DFT results

crystal & symmetry & case & method & remark & result \\
\hline
silicon carbide (SiC) & P6$_{3}$mc & chlorine on the carbon sublattice at the C core of a vacancy-type Frank partial, polytype 4H, Burgers vector b = 1/4[0001], line sense ⟨11-20⟩, fault lying in (0001), best core structure located, defects 12.3 Å apart along the core & dielectric-dependent r²SCAN hybrid on r²SCAN geometries & the same calculation in r2SCAN missed its lab check in Si & binding energy to the dislocation (positive if they attract, Fermi level at mid-gap, charge 0 at the core and +3 in the bulk) 3.58 eV \\
silicon (Si) & Fd-3m & silver impurity on a silicon site at a pure-edge Lomer dislocation, Burgers vector 1/2⟨110⟩, line along ⟨110⟩, glide plane (001), core structure: 5/7 ring, one defect per 15.4 Å of line & HSE06 on r²SCAN geometries & the same calculation in r2SCAN missed its lab check; may be much too strong, as the cell's other dislocations add to the shear; the crystal between the cell's cores is strongly sheared & binding energy to the dislocation (positive if they attract, Fermi level at mid-gap, charge -1 at the core and 0 in the bulk) 1.40 eV; binding energy to the dislocation (positive if they attract, charge 0) 1.20 eV; binding energy to the dislocation (positive if they attract, charge -1) 1.61 eV \\
GaAs & F-43m & C on As's site at the As core of the Frank partial of vacancy type, Burgers vector 1/3⟨111⟩, line along ⟨110⟩, fault plane (111), lowest core structure found, one defect per 16.0 Å of line & r²SCAN & this method missed its lab check in Si; includes the potential of a charged line, which depends on the cell & binding energy to the dislocation (positive if they attract, charge -1) 0.55 eV \\